compound	system	method	remark	Hf 4f7/2 CLS relative to the substrate component [eV]
surface-hydroxylated m-HfO2(001) (7.6 OH_br/nm²)	surface Hf atom (bonded to 6 O, and to F of the adsorbate; 1.1 Å below the adsorbate-free surface's top heavy atom) beside reacted ClF3 (split into ClF2 (on Hf and O) and F (on Hf)), surface concentration Γ = 0.95 nm⁻²	HSE06 ΔSCF on r²SCAN+rVV10 geometries	its lab check passed, but had no case like this; other products may be lower; less sure for a transition metal in a compound	0.71